Computed values

## diffusion of Te along the fcc Ag Σ5 (210)[001] symmetric tilt GB
DFT-r2SCAN results
remark: this method missed its lab check
E_segr vs the solute in its ground-state site in bulk Ag (<0 = bound): -0.62 eV